We ran PBEsol on ReTc3 [P-6m2] and found that its ξ_0 (clean limit) is 53 nm, its λ_ep⟨(ħω)²⟩ is 310 meV², its superconducting gap variation over the Fermi surface is 47 %, its λ_L (clean limit) is 36 nm and its logarithmic average phonon frequency ω_log is 17.8 meV.